Computed values

Na4Cr3UO14 (P-1, triclinic) / r²SCAN / G: 15.8 GPa / Young's modulus of elasticity: 40.6 GPa / Poisson coefficient: 0.28 / theoretical density: 3.73 g/cm³ / bulk modulus of elasticity: 29.8 GPa / universal anisotropy: 1.1
La2Pt4Zn3Al (P-4m2) / r²SCAN / real part of the dielectric constant at a wavelength of 633 nm: -6.4 / imaginary dielectric function ε2(633 nm): 13
Ni9Al2Sn (P4/mmm, tetragonal) / r²SCAN / volume per atom: 11.5 Å³ per atom
La2Au4InAl3 (P-4m2, tetragonal) / r²SCAN / real part of the dielectric constant at a wavelength of 633 nm: -4.4 / imaginary dielectric function ε2(633 nm): 17
NbMnRuRh (F-43m, cubic) / r²SCAN / Nb 4d orbital occupancy per atom: 4.1 / Nb 4d-band center vs. EF (occupied states): -3.37 eV / Mn 3d orbital occupancy per atom: 5.5 / Mn 3d-band center vs. EF (occupied states): -3.09 eV / Ru 4d orbital occupancy per atom: 7.4 / Ru 4d-band center vs. EF (occupied states): -2.80 eV
K4UO5 (P-1) / r²SCAN shifted to the HSE06 gap / n (λ = 589 nm, E at 34° to a): 1.76 / refractive index at 589 nm at 27° to the c axis: 1.81 / RI at 589 nm (vibration direction 43° from b): 1.82
HfRhSi2 (Pnma) / r²SCAN / DOS at the Fermi level: 0.41 per eV per atom
CaTaWO6 (P42nm, tetragonal) / r²SCAN+U / calculated smallest direct gap: 1.65 eV / calculated Eg (with SOC): 1.65 eV
tantalum trialuminide (TaAl3) (I4/mmm, tetragonal) / r²SCAN / Ta-site Vzz: -10.8 ×10²¹ V/m² / electric field gradient asymmetry η at the tantalum nucleus: 0.00 / magnitude of the Ta quadrupole coupling constant: 828 MHz / highest nuclear quadrupole resonance frequency of tantalum: 177 MHz
NbMn4Ga (F-43m, cubic) / r²SCAN / volume-normalized absorption cross section of a small nanosphere in water (400–700 nm): 11 μm²/μm³ / volume-normalized absorption cross section of a small nanosphere in water (700–1350 nm): 3.0 μm²/μm³
Ba2Co2P2N (C2/m, monoclinic) / r²SCAN / maximum spin moment within an atomic sphere: 1.17 μB
Ni3In2Se2 (R-3m, rhombohedral) / r²SCAN (remark: metallic, and in good metals electrons carry most of the heat) / electron thermal conductivity ke at 300 K (WF law): 20 W/m-K / Pugh's ratio B/G: 2.31 / longitudinal wave velocity: 4.03 km/s / transverse acoustic velocity: 2.11 km/s / average sound speed v_avg: 2.36 km/s / characteristic Debye temperature Θ: 273 K / κL,min: 0.69 W/m-K
Mg4IrIn3 (P4/mmm) / r²SCAN / density of states at the Fermi level with spin-orbit coupling: 0.36 per eV per atom
KPH2S2 (C2/c, monoclinic) / r²SCAN shifted to the HSE06 gap / refractive index in the long-wavelength limit: 1.79 / ε∞: 3.19 / index of refraction at 589 nm: 1.83 / zero-frequency electronic birefringence Δn(0): 0.253 / double refraction for 589 nm light: 0.281 / Abbe number: 27
ScHfSb2 (R-3m, rhombohedral) / r²SCAN / density of states at the Fermi level with spin-orbit coupling: 0.51 per eV per atom
Ba3(SeO3)2Br2 (C2/c, monoclinic) / r²SCAN / m*_DOS (electrons): 1.7 m_e / conduction-band effective DOS at 300 K: 5.5e+19 cm⁻³ / spacing of the two lowest CBs: 0.21 eV / hole effective mass mp*: 7.4 m_e / density of states effective mass of holes: 12 m_e / effective density of states at the valence band edge at 300 K: 1.1e+21 cm⁻³